| crystal | symmetry | case | theory | remark | formation enthalpy [eV] |
|---|---|---|---|---|---|
| InB3P2As2 | Amm2, No. 38 | V_As^×, 72-site supercell, all Δμ = 0 relative to the elemental phases | r2SCAN | - | -0.4 |
| HgZn4STe4 | Cm | neutral Zn vacancy (next to 1 S), 30-atom cell, from the pure elements | r2SCAN+SOC | doubtful: it includes the strain energy of another functional's geometry | 2.6 |
| MnCo2Al intermetallic | P4/mmm, No. 123 | V_Al^×, 32-site supercell, all Δμ = 0 relative to the elemental phases | HSE06 | doubtful: it includes the strain energy of another functional's geometry | 0.1 |
| Rh2PtCuAl8 | C222 | neutral Al-on-Cu antisite, 48-atom cell, from the pure elements | r2SCAN | doubtful | 0.6 |
| La8GeTe4S3 | R-3m, No. 166 | V_Te^× (site 1 of 2), 32-site supercell, all Δμ = 0 relative to the elemental phases | PBEsol | - | 3.6 |
| TlTaF6 (thallium tantalum fluoride) | R-3, No. 148 | H_i^×, 32-site supercell, all Δμ = 0 relative to the elemental phases | r2SCAN | doubtful: it includes the strain energy of another functional's geometry | 2.4 |
| Ta2CN | P-3m1, No. 164 | V_Ta^× (next to 3 C and 3 N), 32-site supercell, all Δμ = 0 relative to the elemental phases | optB88-vdW | doubtful: it includes the strain energy of another functional's geometry | 3.0 |
| TiRhCuAl intermetallic | F-43m, No. 216 | V_Cu^×, 32-site supercell, all Δμ = 0 relative to the elemental phases | HSE06 | doubtful: it includes the strain energy of another functional's geometry | 0.7 |
| YAg9Bi2 | P-1 | neutral Bi vacancy, 36-atom cell, from the pure elements | PBEsol | - | 1.1 |
| Ti4CuSi4 (titanium copper silicide) | C2/m, No. 12 | V_Ti^× (7-fold site), 27-site supercell, all Δμ = 0 relative to the elemental phases | PBEsol | - | 3.7 |
| Sc6ZrS8 (scandium zirconium sulfide) | Fm-3m, No. 225 | Zr_S^× (5-fold site), 30-site supercell, all Δμ = 0 relative to the elemental phases | LDA | doubtful: it includes the strain energy of another functional's geometry | 3.4 |
| Ga7P2As4Sb | Cm, No. 8 | Ga_As^× (site 4 of 4), 42-site supercell, all Δμ = 0 relative to the elemental phases | MACE-MPA-0 (machine-learned potential) | - | 1.4 |
| Ge3Si8C | Cm, No. 8 | V_Ge^× (next to 2 Ge and 2 Si), 36-site supercell, all Δμ = 0 relative to the elemental phases | r2SCAN+SOC | doubtful: it includes the strain energy of another functional's geometry | 1.8 |
| Mn2ZnC (manganese zinc carbide) | P63/mmc, No. 194 | V_Zn^×, 32-site supercell, all Δμ = 0 relative to the elemental phases | PBEsol | - | 2.3 |
| Sr2Au6AgZn intermetallic | C2/m, No. 12 | H_i^×, 30-site supercell, all Δμ = 0 relative to the elemental phases | PBEsol | - | 0.1 |
| SnPt2SSe5 | P3m1, No. 156 | V_Se^× (site 2 of 5), 36-site supercell, all Δμ = 0 relative to the elemental phases | r2SCAN+D3(BJ) | - | 2.3 |
| Sr2Ir4SnSb3 (strontium iridium tin antimonide) | P-4m2, No. 115 | Sb_Ir^× (site 3 of 3), 30-site supercell, all Δμ = 0 relative to the elemental phases | r2SCAN-L | doubtful: it includes the strain energy of another functional's geometry | 2.0 |
| Sr3Al2Hf3O12 | R3 | neutral Al vacancy (site 2 of 2), 40-atom cell, from the pure elements | r2SCAN+D3(BJ)-ATM | doubtful: it includes the strain energy of another functional's geometry | 11.9 |
| MgLa12In3 intermetallic | P4/mmm, No. 123 | V_La^× (site 4 of 5), 32-site supercell, all Δμ = 0 relative to the elemental phases | PBEsol | - | 1.4 |
| In3AlN3As | P3m1, No. 156 | V_N^× (site 3 of 3), 32-site supercell, all Δμ = 0 relative to the elemental phases | SevenNet-0 (machine-learned potential) | - | 1.2 |
| Sr3AuSn3 intermetallic | P-1, No. 2 | V_Sn^× (next to 2 Sn), 28-site supercell, all Δμ = 0 relative to the elemental phases | r2SCAN+D3(BJ)-ATM+SOC | doubtful: it includes the strain energy of another functional's geometry | 2.1 |
| NbW3S6Se2 | P-6m2, No. 187 | Se_W^× (site 2 of 2), 36-site supercell, all Δμ = 0 relative to the elemental phases | OFR2 | doubtful: it includes the strain energy of another functional's geometry | 5.5 |
| Rh3CoNi3Al7 intermetallic | P1, No. 1 | V_Ni^× (next to 8 Al, 2 Ni and 4 Rh), 28-site supercell, all Δμ = 0 relative to the elemental phases | r2SCAN+rVV10 | - | 0.6 |
| AuSn3 intermetallic | C2, No. 5 | Sn_Au^×, in the tin-rich limit, using a cell of 32 atoms | LDA | doubtful: it includes the strain energy of another functional's geometry | 0.2 |